Calculated properties

formula & space group & case & method & remark & defect formation energy [eV] \\
\hline
Ga9La3Mg2 & C2/m, No. 12 & neutral Mg on the Ga site (3-fold site), 28-atom cell, from the pure elements & AM05 & doubtful: it includes the strain energy of another functional's geometry & 0.65 \\
Zn2CdMgTe4 & Pm, No. 6 & neutral Zn on the Cd site, 32-atom cell, from the pure elements & DFT-LDA & doubtful: it includes the strain energy of another functional's geometry & 0.01 \\